Simulation summary

## rhombohedral calcium zirconium borate in R-3
r²SCAN results
G-modulus: 59 GPa
elastic modulus (E): 152 GPa

## monoclinic MoO₇Pt₂ in P2₁/c
HSE06 results
calculated band gap: 1.7 eV

## orthorhombic F₇NaNiV in Imma
r2SCAN+U results
calculated density: 3.15 g/cm³

## Mg2TaO4 in P1
r²SCAN results
E_form: -2.9 eV atom⁻¹